Computed values

Calculations on tetragonal Mn2Ga5 [#127] with Meep, on r²SCAN yield an extinction ratio of the wire grid at 365 nm of 36.4 dB and a wire-grid polarizer transmittance at 365 nm of 64 %.

Calculations on cubic Y3Se3S [#214] with r²SCAN, from the optical spectrum yield a Drude plasma energy ħω_p of 2.70 eV.